Simulation summary

bare NiSi(010), in the setting Pnma, whose b is the shortest axis, Zr atom (bonded to 4 Cl, and to 2 Si and 3 Ni of the surface) of intact adsorbed ZrCl4, coverage 0.89 per nm² by r2SCAN+rVV10 (remark: the thin slab distorts; the surface is metastable, as it has a lower form; a bond of the surface opens) -> distance from Zr to its nearest bonded Cl neighbour 2.40 Å, distance from Zr to its farthest bonded Cl neighbor 2.68 Å, d_min(Zr_ads–Si_surf) 2.80 Å, length of the longest bond from zirconium to surface silicon 3.04 Å, d_min(Zr_ads–Ni_surf) 2.87 Å, length of the longest bond from zirconium to surface nickel 3.01 Å
bare C54-TiSi2(001), Zr atom (bonded to 4 Cl, and to 2 Si and 2 Ti of the surface) of intact adsorbed ZrCl4, coverage 0.64 per nm² by r2SCAN+rVV10 (remark: the thin slab distorts; the surface is metastable, as it has a lower form; partly dissociated, with a bond stretched by over 18%) -> distance from Zr to its nearest bonded Cl neighbour 2.51 Å, distance from Zr to its farthest bonded Cl neighbor 2.77 Å, Zr–Si bond length to the surface 2.58 Å, Zr–Ti bond length to the surface 3.16 Å, z coordinate relative to the highest non-hydrogen atom of the slab without adsorbate 2.1 Å